According to r2SCAN+D3(BJ), Mo6Al7 (R-3m) (+2% uniaxial strain along [0001], other dimensions held) has a density of states within about 0.4 eV of the Fermi energy of 0.544 states/eV per atom, a strain energy per atom of 6.705 meV atom⁻¹ and a uniaxial stress σ (positive in tension) of 7.301 GPa.
At the DFT (PBEsol) level, Zr8In4Cd3Ga (I4/mmm, #139) (-1% [001] uniaxial strain) shows a density of states within about 0.4 eV of the Fermi energy of 0.727 states/eV per atom, a strain energy per atom of 0.577 meV atom⁻¹ and a uniaxial stress σ (positive in tension) of -0.829 GPa.
According to DFT (PBEsol), La4FeCuCo2Ge8 (Cm) has a density of states within about 0.4 eV of the Fermi energy of 0.587 states/eV per atom.
At the optPBE-vdW level, Ge5Si7C4 (Pm, #6) (+2% strain along the [001] axis, no transverse cell relaxation) shows a density of states within about 0.4 eV of the Fermi energy of 0.083 states/eV per atom.
At the DFT (r2SCAN) level, Ti5Pb3 (P63/mcm, #193) (+2.4% strain along the [0001] axis, no transverse cell relaxation) shows a density of states within about 0.4 eV of the Fermi energy of 0.985 states/eV per atom, a strain energy per atom of 6.162 meV atom⁻¹ and a uniaxial stress σ (positive in tension) of 4.441 GPa.
At the DFT (r2SCAN) level, SrLaO4 (C2/m) (C2/m order with 64% unlike pairs) shows a density of states within about 0.4 eV of the Fermi energy of 0.944 states/eV per atom and an energy difference ΔE with respect to the Cm ordered configuration of -6.489 meV atom⁻¹.
According to DFT-LDA, MnAl2Ga (P63/mmc, #194) (moments aligned ↑↑↓↓) has a density of states within about 0.4 eV of the Fermi energy of 0.870 states/eV per atom and a max. atomic spin moment m_s of 0.694 μB.
At the DFT (r2SCAN) level, Zr6MnAu (Cmmm, #65) shows a density of states within about 0.4 eV of the Fermi energy of 0.974 states/eV per atom and an energy difference ΔE with respect to the I4/mmm ordered configuration of -45.57 meV atom⁻¹.
At the DFT (PBEsol) level, HfZnMn (I4mm, #107) shows a density of states within about 0.4 eV of the Fermi energy of 0.893 states/eV per atom, a highest Γ-point phonon frequency of the simulation cell of 211.4 cm^-1 and a max. atomic spin moment m_s of 2.328 μB.
According to rMS-RPBEl, Ag2TlO4 (I41/a, #88) (remark: doubtful: the average over energy may be far from the value at the Fermi level itself, and can even change the other way) has a density of states within about 0.4 eV of the Fermi energy of 0.470 states/eV per atom.
At the BEEF-vdW level, TaNb2SiC4 (P3m1, #156) (P3m1 ordered phase, 30% dissimilar pairs) shows a density of states within about 0.4 eV of the Fermi energy of 0.415 states/eV per atom.
At the rev-vdW-DF2 level, NiGa2S4 (C2/m, #12) shows a density of states within about 0.4 eV of the Fermi energy of 0.275 states/eV per atom and a max. atomic spin moment m_s of 1.017 μB.